First-principles data

At the DFT-PBEsol level, the (100) surface of SrTcO3 (C2/m) (6.1 Å film) shows an electron affinity χ of 2.61 eV.

At the DFT-r2SCAN level, the Nb3V(110) surface (Fm-3m) (9.1 Å thick) shows a surface energy per unit area of 2.24 J/m².